Au in Fm-3m, in shear on (110) along [001], other stresses relaxed | DFT-r2SCAN (remark: past the first instability in r2SCAN) | shortest Au-Au distance (among the unstrained crystal's neighbours, at the highest stress) 2.82 Å | longest Au-Au distance (among the unstrained crystal's neighbours, at the highest stress) 3.12 Å